First-principles data

At the r2SCAN meta-GGA level, a regular Si atom (as a self-trapping site) near the interface of SiO2 on Si3N4 (within a-Si3N4, 2.4 Å beyond interface 1, first shell of 4 N) (remark: one site in one model; the glass itself may hold the carrier; the same calculation in HSE06 missed its lab check) shows a (0/-1) charge transition level above the a-Si3N4 VBM of 2.61 eV. According to HISS + transition-state theory with a kT/h prefactor, an oxygen vacancy close to the Ge(001)–GeO2 interface in structural model 2 (1.5 Å into the Ge from interface 1, total charge 0, reaction: Ge-Ge + H2 → Ge-H + H-Ge) (remark: one path at one site in one model; not checked against measurements) has a common logarithm of the forward rate coefficient in s⁻¹, with zero-point correction, at 125 °C of -21.6 and a common logarithm of the forward rate coefficient in s⁻¹, with zero-point correction, at 400 °C of -7.3. According to PBEsol on HSE06 geometries, Tc on Si's site in zinc-blende SiGe (F-43m) (an ordered alloy, charge 0, spin 1/2, about D2d symmetry, nucleus: Si with 4 Ge at 2.40 to 2.41 Å, 3.93 Å from the atom with the most spin, mean of 4 alike) (remark: another electronic state than HSE06's; not a gapped ground state in this method; the isotropic part lacks core polarization) has an isotropic hyperfine interaction with the ²⁹Si nucleus of -9.39 MHz and an anisotropic HF interaction constant b for ²⁹Si (defined by A∥ = a + 2b) of -1.01 MHz. At the r2SCAN meta-GGA level, an O atom (bonded to 1 In and 3 Zn; 3.55 Å from the defect) at an O vacancy with one H 2.2 Å away (charge -1; as H on metal; the missing O was bonded to 3 In and 1 Ga; the metals nearest to the vacant site are Ga at 1.6 Å, In at 2.2 Å, In at 2.5 Å, In at 2.5 Å and Ga at 3.4 Å) in amorphous 2:1:2 indium-gallium-zinc oxide (remark: not checked against measurements; a learned potential made the glass; it may ionize in a larger cell; metals trap two of the electrons, and in HSE06 such forms are almost never as stable as charge +1; without the cell's charged background, about 0.2 eV higher per unit of positive charge; with the core hole its sign may differ) shows an initial-state ΔBE(O 1s) vs. the O mean in the defect-free film of -0.46 eV and a change in the atom's initial-state O 1s binding energy on introducing the defect of -0.36 eV. According to HSE06 hybrid DFT, Ca on Y's site next to Si on Y's site in cubic Y2O3 (Ia-3) (charge -1, spin 1/2, on the Y site with 6 O at a mean 2.28 Å and the Y site with 6 O at a mean 2.28 Å, about C1 symmetry, nucleus: Ca with 6 O at 2.27 to 2.71 Å, part of the defect, 6.62 Å from the atom with the most spin) (remark: this charge is never the stable one; the isotropic part lacks core polarization) has a smallest principal ⁴³Ca hyperfine interaction constant by absolute value of -0.35 MHz, a Ca-43 hyperfine principal value with the intermediate modulus of -0.36 MHz and a principal ⁴³Ca hyperfine coupling largest in magnitude of -0.41 MHz. At the binary-encounter-Bethe (BEB) theory on G0W0 levels//ωB97X-D3(BJ) level, gaseous n-C3F7 (name: heptafluoropropyl radical) (remark: not checked against measurements) shows a total electron-impact ionization cross section at 100 eV of 12.2 Å², a total electron-impact ionization cross section at 200 eV of 11.5 Å², a total electron-impact ionization cross section at 500 eV of 7.70 Å² and a total electron-impact ionization cross section at 1000 eV of 4.94 Å². According to r²SCAN on HSE06 geometries, Ge substituting for Al paired with Ge substituting for Al (GeAl–GeAl) in α-alumina (charge -1, spin 1/2, about C1 symmetry, nucleus: Ge with 6 O at 2.05 to 2.31 Å, part of the defect, 3.43 Å from the atom with the most spin) (remark: this charge is never the stable one; the isotropic part lacks core polarization) has a ⁷³Ge Fermi contact hyperfine interaction of -6.41 MHz and a b(⁷³Ge) (hyperfine tensor with A∥ = a + 2b) of -0.08 MHz. According to ωB97X-D3(BJ), the prereaction complex for the ligand exchange TiH3I(g) + AlH3(g) → TiH4(g) + AlH2I(g) (spin multiplicity 1) has an Al–I distance (bond formed in the reaction) of 4.66 Å and a Mayer bond order for the aluminum–iodine bond established in the course of the reaction of 0.00. According to r²SCAN+rVV10, a W atom (in F4W; bonded to 4 F, and to Al of the surface) of the adsorbed product of the step WF5* → WF4* + F* (earlier: WF6 dissociates at its bond to F) on bare Al(111) surface (adsorbed at an areal density of 0.91/nm²) (remark: not fully relaxed in its magnetic state; may be in another magnetic state; the product may have lower forms) has a smallest bond length d(W–F) of 1.87 Å, a maximum bond distance r_max(W–F) of 2.08 Å, a r(W_ads–Al_surf) of 2.47 Å and a height relative to the topmost heavy atom of the surface before adsorption of 2.1 Å. According to optB86b-vdW on r²SCAN geometries, Pd migration by the vacancy mechanism in MoSi2 (I4/mmm) (on Mo's site, paired with a vacancy of Mo) (remark: the same calculation in r2SCAN missed its lab check; may not be converged with the cell's size; an upper bound) has an activation energy of diffusion at a fixed vacancy concentration of 5.60 eV. According to HSE06 on r²SCAN+rVV10 geometries, wurtzite Al0.67Sc0.33N with Y on 16.7% of the cation sites ((0001) film at -1% biaxial strain, one quasi-random Al24Sc16Y8N48 cell, uniform polarization reversal through the layered hexagonal structure) has a computed bandgap energy (at the transition state) of 2.06 eV. At the PBE0-D3(BJ)//ωB97X-D3(BJ) level, the gas-phase ion-pair formation e⁻ + V(NHMe)4 → V(NHMe)3⁻ + NHMe⁺ (rearranged) + e⁻ (remark: not checked against measurements) shows a thermochemical reaction threshold ΔE(0 K) of 8.75 eV.